Simulation summary

formula  space group  system  theory  remark  result
Mg3Sn5O8  P4mm  Ga substituting for Sn (site 1 of 4), 1 in 10  r²SCAN+rVV10  -  net spin magnetic moment per cell 1 μB; largest local spin magnetic moment μ_spin 0.122 μB
Hf2PtS5Se  P3m1  As substituting for Se, 1 in 4  HSE06+D3(BJ)  doubtful  net spin magnetic moment per cell 0.000 μB; largest local spin magnetic moment μ_spin 0.000 μB
double perovskite Sr2AlTaO6  Fm-3m  In substituting for Sr, 25% In  MS1  doubtful: the moment doesn't fit the electron count, so bands are partly filled on this k-mesh  net spin magnetic moment per cell 0.874 μB; largest local spin magnetic moment μ_spin 0.435 μB
Y2H2BrI3  P3m1  neutral vacant I site (Va(I)) (site 1 of 3), calculated in a cell of 32 atoms  r²SCAN+D3(BJ)  -  net spin magnetic moment per cell 1.001 μB; largest local spin magnetic moment μ_spin 0.143 μB
BiGaO3  P21/c  Mg substituting for Ga, 1 in 8  SOGGA  -  net spin magnetic moment per cell 1 μB; largest local spin magnetic moment μ_spin 0.159 μB
Ga3Se2S  P3m1  P substituting for Se (site 4 of 4), 1 in 12  HSE06+D3(BJ)  doubtful  net spin magnetic moment per cell 1 μB
perovskite KTO  -  Cr atom occupying a Ta lattice site (Cr(Ta)), 12.5% Cr-doped  r²SCAN  -  net spin magnetic moment per cell 1 μB; largest local spin magnetic moment μ_spin 1.053 μB
chalcopyrite zinc silicon arsenide  I-42d  Nb atom occupying a Zn lattice site (Nb(Zn)), 10% Nb-doped  r²SCAN  -  net spin magnetic moment per cell 1 μB; largest local spin magnetic moment μ_spin 0.631 μB
Cd2Zn3Te5  Cm  Ga atom occupying a Cd lattice site (Ga(Cd)) (site 2 of 2), 1 in every 6 substituted  r²SCAN+D3(BJ)  -  net spin magnetic moment per cell 0.926 μB; largest local spin magnetic moment μ_spin 0.221 μB
aluminate sodalite Cd4Al6O12S  -  neutral vacant Al site (Va(Al)), calculated in a cell of 46 atoms  PBEsol+SOC  -  net spin magnetic moment per cell 3 μB; largest local spin magnetic moment μ_spin 0.515 μB; magnitude of the largest atomic orbital magnetic moment 0.002 μB
FrBrCl3  P1  neutral vacant Cl site (Va(Cl)) (site 1 of 6), calculated in a cell of 30 atoms  r²SCAN  -  net spin magnetic moment per cell 1 μB; largest local spin magnetic moment μ_spin 0.493 μB
scheelite-type yttrium orthovanadate  -  Pt atom occupying a vanadium lattice site (Pt(V)), 1 in every 4 substituted  PBEsol+SOC  doubtful: the moment doesn't fit the electron count, so bands are partly filled on this k-mesh  net spin magnetic moment per cell 0.627 μB; largest local spin magnetic moment μ_spin 0.211 μB; magnitude of the largest atomic orbital magnetic moment 0.091 μB
ferroferric oxide  Amm2  B atom occupying a Fe lattice site (B(Fe)) (site 1 of 2), 1 in every 18 substituted  HSE  -  net spin magnetic moment per cell 5 μB; largest local spin magnetic moment μ_spin 4.093 μB
AgCd2GaSe4  I-42m  Ge atom occupying a Ga lattice site (Ge(Ga)), 1 in every 5 substituted  r²SCAN+D3(BJ)  doubtful: the moment doesn't fit the electron count, so bands are partly filled on this k-mesh  net spin magnetic moment per cell 0.750 μB; largest local spin magnetic moment μ_spin 0.126 μB
MgTiCu4  P4/mmm  neutral Cu vacancy (14-fold site), 24-atom cell  r²SCAN  doubtful  net spin magnetic moment per cell 3.405 μB
Sc2C3N6  R-3c  Pb atom occupying a Sc lattice site (Pb(Sc)), 1 in every 8 substituted  GGA-PBEsol  -  net spin magnetic moment per cell 0.998 μB; largest local spin magnetic moment μ_spin 0.140 μB
Pb2VO2F5  P-1  Ag atom occupying a Pb lattice site (Ag(Pb)) (site 1 of 2), 1 in every 8 substituted  GGA-PBEsol  -  net spin magnetic moment per cell 1 μB; largest local spin magnetic moment μ_spin 0.433 μB
CsRb2OsO4  I-4m2  Rh atom occupying an Os lattice site (Rh(Os)), 1 in every 4 substituted  r²SCAN+D3(BJ)  -  net spin magnetic moment per cell 4.995 μB; largest local spin magnetic moment μ_spin 1.450 μB
bismuth tantalate  P-1  C atom occupying an O lattice site (C(O)) (site 2 of 8), 6.25% C-doped  DFT-LDA  -  net spin magnetic moment per cell 1.999 μB; largest local spin magnetic moment μ_spin 0.666 μB
lead hafnate  R3c  Ag atom occupying a Pb lattice site (Ag(Pb)), 1 in every 6 substituted  vdW-DF-cx  -  net spin magnetic moment per cell 0.997 μB; largest local spin magnetic moment μ_spin 0.173 μB
InGa2AlSe4  P3m1  Hg atom occupying an Al lattice site (Hg(Al)) (next to 1 In and 3 Se), 1 in every 6 substituted  r²SCAN+D3(BJ)  doubtful  net spin magnetic moment per cell 0.125 μB; largest local spin magnetic moment μ_spin 0.011 μB
Fr2PdF4  P4/mmm  Cu atom occupying a Pd lattice site (Cu(Pd)), 1 in every 4 substituted  r²SCAN  -  net spin magnetic moment per cell 1 μB; largest local spin magnetic moment μ_spin 0.740 μB
B2 iron monoaluminide  -  Pt atom occupying an Al lattice site (Pt(Al)), 1 in every 16 substituted  TM  doubtful  net spin magnetic moment per cell 8.751 μB
BiAlO3  P4mm  Hg atom occupying an Al lattice site (Hg(Al)), 1 in every 8 substituted  GGA-PBEsol  doubtful  net spin magnetic moment per cell 0.442 μB; largest local spin magnetic moment μ_spin 0.036 μB